First-principles data

We ran DFT-r2SCAN on monoclinic Ti₉In₂Pd₁₆ in C2/m (far pair) and found that its shortest distance between the two In atoms is 4.571 Å.